First-principles data

| compound | space group | system | functional | remark | result |
|---|---|---|---|---|---|
| Mg$_2$SnSiN$_4$ | I-4 | (100) face, film thickness 4.7 Å | DFT (PBE) | - | γ$_{surf}$ 1.54 J/m2 |
| Cs$_2$SeBr$_6$ | Fm-3m | calcium substitutional on cesium, site fraction 1/8 | DFT (r2SCAN) | doubtful | ΔE$_{sub}$ -0.20 eV |
| beta-Si3N4 | P63/m | S substituting for N (site 1 of 2), 1 in 16 | DFT (PBEsol) | - | lattice parameter a 7.744 angstrom; unit-cell edge length c 2.958 angstrom; ⟨d⟩ from the doped site to its 3 NNs 2.142 angstrom; per-atom volume change ΔV/V$_0$ 4.747 % |
| C$_4$AsP$_3$Te$_2$ | - | freestanding sheet | DFT (PBE) | doubtful | WF 4.76 eV |